Calculated properties

Formula  Symmetry  Theory  Result
Hf2Rh2In  P4/mbm  DFT-r2SCAN  first-neighbor distance r(Hf–Rh) 2.71 Å; first-neighbor distance r(Rh–In) 2.95 Å
Fr2BaAm2O7  I4/mmm  DFT-r2SCAN  first-neighbor distance r(Am–O) 1.96 Å; first-neighbor distance r(Ba–O) 2.94 Å; first-neighbor distance r(Fr–O) 3.13 Å
Ca2Ti6O11N2  Cm  DFT-r2SCAN  first-neighbor distance r(Ti–O) 1.77 Å; first-neighbor distance r(Ti–N) 1.90 Å; first-neighbor distance r(Ca–O) 2.45 Å
Ag8AlSn2  P-1  DFT-r2SCAN  first-neighbor distance r(Ag–Al) 2.82 Å; NN Ag–Ag separation 2.83 Å; first-neighbor distance r(Ag–Sn) 2.91 Å
SiO2  I-42d  DFT-r2SCAN  first-neighbor distance r(Si–O) 1.61 Å
Pd7BiAs2  I4/mmm  DFT-r2SCAN  first-neighbor distance r(Pd–As) 2.48 Å; first-neighbor distance r(Pd–Bi) 2.91 Å
ordered Mg0.5Zn1.5Pd  C2/m  DFT-r2SCAN  first-neighbor distance r(Pd–Zn) 2.58 Å; first-neighbor distance r(Mg–Pd) 2.69 Å
Ca2TiPt4Si3  P-4m2  DFT-r2SCAN  first-neighbor distance r(Pt–Si) 2.39 Å; first-neighbor distance r(Ti–Pt) 2.54 Å; first-neighbor distance r(Ca–Si) 3.11 Å
TlS2O6F2  P-3  r²SCAN+rVV10  first-neighbor distance r(S–O) 1.45 Å; first-neighbor distance r(S–F) 1.56 Å; first-neighbor distance r(Tl–O) 2.48 Å
LaRhZn  C2/m  DFT-r2SCAN  first-neighbor distance r(Rh–Zn) 2.59 Å; first-neighbor distance r(La–Rh) 2.73 Å
Ni2Rh2GeSi  Pmc21  DFT-r2SCAN  first-neighbor distance r(Ni–Si) 2.27 Å; first-neighbor distance r(Ni–Ge) 2.33 Å; first-neighbor distance r(Rh–Si) 2.42 Å
K3TlF4  Amm2  DFT-r2SCAN  first-neighbor distance r(Tl–F) 2.55 Å; first-neighbor distance r(K–F) 2.67 Å
CsRbNaBi  P63mc  r²SCAN+rVV10  first-neighbor distance r(Na–Bi) 3.36 Å; first-neighbor distance r(Rb–Na) 3.87 Å; first-neighbor distance r(Cs–Bi) 3.93 Å
Ba2Pd6AlP  R-3m  DFT-r2SCAN  first-neighbor distance r(Pd–P) 2.37 Å; first-neighbor distance r(Pd–Al) 2.52 Å; first-neighbor distance r(Ba–Pd) 3.33 Å
Ti2PtAl  P4/mmm  DFT-r2SCAN  first-neighbor distance r(Pt–Al) 2.75 Å; NN Ti–Ti separation 2.75 Å
Co2PdPt  Cmmm  DFT-r2SCAN  first-neighbor distance r(Co–Pd) 2.65 Å; first-neighbor distance r(Co–Pt) 2.65 Å
Sn2Bi  Fmmm  r²SCAN+rVV10  first-neighbor distance r(Sn–Bi) 3.11 Å; NN Sn–Sn separation 3.11 Å
Hg2SnI2  Cmmm  r²SCAN+rVV10  NN Hg–Hg separation 2.81 Å; first-neighbor distance r(Hg–Sn) 2.87 Å; first-neighbor distance r(Sn–I) 3.12 Å
YMg14Mn  Amm2  DFT-r2SCAN  first-neighbor distance r(Mg–Mn) 3.05 Å; NN Mg–Mg separation 3.08 Å; first-neighbor distance r(Y–Mn) 3.18 Å
RaCuCmO2(BO3)  P4bm  r²SCAN+U  first-neighbor distance r(B–O) 1.38 Å; first-neighbor distance r(Cu–O) 1.94 Å; Cm–O nearest-neighbor distance 2.47 Å; first-neighbor distance r(Ra–O) 2.82 Å
FeRhGa2  P4/mmm  DFT-r2SCAN  first-neighbor distance r(Fe–Ga) 2.58 Å; first-neighbor distance r(Rh–Ga) 2.59 Å
Na2Sn(C2O4)2  C2/c  DFT-r2SCAN  first-neighbor distance r(C–O) 1.24 Å; first-neighbor distance r(Sn–O) 2.24 Å; first-neighbor distance r(Na–O) 2.35 Å
SrMg4Si3  P4/mmm  DFT-r2SCAN  NN Si–Si separation 2.42 Å; first-neighbor distance r(Mg–Si) 2.73 Å; first-neighbor distance r(Sr–Si) 3.41 Å
Ce6O5N  C2/m  DFT-r2SCAN  first-neighbor distance r(Ce–N) 2.49 Å; first-neighbor distance r(Ce–O) 2.50 Å
Sc2Zn2In  Cmmm  DFT-r2SCAN  NN Zn–Zn separation 2.49 Å; first-neighbor distance r(Zn–In) 2.78 Å; first-neighbor distance r(Sc–Zn) 2.88 Å
Y2Ga2Se  R-3m  DFT-r2SCAN  NN Ga–Ga separation 2.45 Å; first-neighbor distance r(Y–Ga) 2.95 Å; first-neighbor distance r(Y–Se) 2.95 Å
Mn2NiSi  I-4m2  DFT-r2SCAN  NN Mn–Mn separation 2.53 Å; first-neighbor distance r(Mn–Ni) 2.53 Å; first-neighbor distance r(Mn–Si) 2.53 Å
NaTlPuBr6  P-31c  r²SCAN+rVV10  first-neighbor distance r(Pu–Br) 2.76 Å; first-neighbor distance r(Na–Br) 2.93 Å; first-neighbor distance r(Tl–Br) 3.24 Å
ordered Ni3Ga0.5Al0.5  P4/mmm  DFT-r2SCAN  first-neighbor distance r(Ni–Al) 2.49 Å; NN Ni–Ni separation 2.49 Å; first-neighbor distance r(Ni–Ga) 2.50 Å
Ba2BiFeSe5  Pnma  r²SCAN+rVV10  first-neighbor distance r(Fe–Se) 2.32 Å; first-neighbor distance r(Bi–Se) 2.68 Å; first-neighbor distance r(Ba–Se) 3.37 Å
MgZrIrIn  F-43m  DFT-r2SCAN  first-neighbor distance r(Mg–In) 2.86 Å; first-neighbor distance r(Mg–Zr) 2.86 Å; first-neighbor distance r(Zr–Ir) 2.86 Å
SrZnBe2F8  C2/m  DFT-r2SCAN  first-neighbor distance r(Be–F) 1.52 Å; first-neighbor distance r(Zn–F) 1.94 Å; first-neighbor distance r(Sr–F) 2.48 Å